* isolated Pd⁰–Ta⁰ atom pair, lowest-lying state found, rV(r)/(Z_1Z_2) in atomic units: scalar-relativistic r2SCAN (remark: not checked against measurements) screening function at an interatomic distance of 0.9 Å 0.00713, screening function at an interatomic distance of 1 Å 0.00475